We ran HSE on Cd$_{3}$MgCa$_{8}$As$_{4}$Te$_{6}$ [P$\bar{3}$m1, No. 164] and found that its calculated fundamental gap including spin–orbit effects is 1.61 eV. We ran HSE on PbZn31S32 [P-43m] and found that its calculated fundamental gap including spin–orbit effects is 2.31 eV. When Al$_{8}$Bi$_{22}$AgLaO$_{48}$ [Pm, No. 6] is calculated with r2SCANh, the calculated fundamental gap including spin–orbit effects is 1.60 eV, the calculated density is 8.03 g/cm^3 and the E$_{hull}$ (compound itself excluded from the hull) is 101 meV/atom. We ran r2SCANh on Zn7Be24GeTe32 [P-42m] and found that its calculated fundamental gap including spin–orbit effects is 1.76 eV, its calculated density is 5.18 g/cm^3 and its E$_{hull}$ (compound itself excluded from the hull) is 34 meV/atom. When N$_{8}$H$_{32}$ClO$_{32}$I$_{7}$ [P1, No. 1] is calculated with HSE06+D3, the calculated fundamental gap including spin–orbit effects is 4.17 eV, the calculated density is 2.98 g/cm^3 and the E$_{hull}$ (compound itself excluded from the hull) is 352 meV/atom. We ran r2SCAN+U on V$_{11}$SrAs$_{8}$O$_{35}$ [P4, No. 75] and found that its calculated fundamental gap including spin–orbit effects is 2.52 eV. When Bi$_{6}$Sr$_{4}$O$_{13}$ [Amm2, No. 38] is calculated with HSE, the calculated fundamental gap including spin–orbit effects is 3.05 eV, the calculated density is 7.21 g/cm^3 and the E$_{hull}$ (compound itself excluded from the hull) is 20 meV/atom. When GaZn$_{3}$Mg$_{8}$Se$_{12}$ [P1, No. 1] is calculated with HSEsol, the calculated fundamental gap including spin–orbit effects is 1.32 eV, the calculated density is 3.91 g/cm^3 and the E$_{hull}$ (compound itself excluded from the hull) is 74 meV/atom.